Computed values

MnCo8 (space group I4/mmm) by r²SCAN => width of the energy range where the principal components of Re ε differ in sign 0.00 eV, average interband contribution to Im(ε) in the 800–2500 nm range 35
CaNiSi (space group C2/m) by r²SCAN => width of the energy range where the principal components of Re ε differ in sign 0.00 eV, average interband contribution to Im(ε) in the 800–2500 nm range 24